[r²SCAN] Sc4PdAg3 (space group P4/mmm) (remark: metallic, and in good metals electrons carry most of the heat): electronic thermal conductivity κe at 300 K estimated using the Wiedemann-Franz law = 36 W/(m·K), Pugh's ratio B/G = 2.80, compressional wave velocity = 4.65 km s⁻¹, transverse speed of sound = 2.29 km s⁻¹, Debye-averaged speed of sound = 2.57 km s⁻¹, Debye temperature θD = 285 K, amorphous limit of the lattice thermal conductivity = 0.71 W/(m·K)
[r²SCAN] Ag2OF (space group Imma): average volume of silver atoms by Bader partitioning = 16.2 Å^3, average volume of oxygen atoms by Bader partitioning = 11.8 Å^3, average volume of fluorine atoms by Bader partitioning = 11.6 Å^3
[r²SCAN] LaAu (space group Cmcm): CIELAB lightness L* = 82, a* value = -1, CIELAB b* = 16, CIELAB chroma C* = 16
[r²SCAN] ScCuIn2 (space group I4/mmm): second-order elastic constant C11 = 148 GPa, second-order elastic constant C12 = 41.3 GPa, second-order elastic constant C13 = 58.0 GPa, second-order elastic constant C33 = 118 GPa, second-order elastic constant C44 = 51.1 GPa, second-order elastic constant C66 = 35.9 GPa
[r²SCAN] MoCrAl2B2 (space group Amm2): per-atom electron population of the occupied B(2p) states = 2.5, centroid of the occupied B 2p PDOS (EF = 0) = -5.70 eV
[r²SCAN] AgZn3InS5 (space group P1): first-order pressure coefficient of the electronic gap = 42.0 meV/GPa, computed V(dE_g/dV) = -2.93 eV, computed volume deformation potential of the minimum direct band gap = -2.93 eV, hydrostatic bulk modulus = 69.8 GPa
[r²SCAN] Na2(HF2)F2 (space group P2/m): mh* (∥ b) = 7.3 m_e, hole band mass in a direction inclined at 13° to [100] = 15 m_e
[HSE] NaAc(SO4)2 (space group P-1): computed band gap = 7.80 eV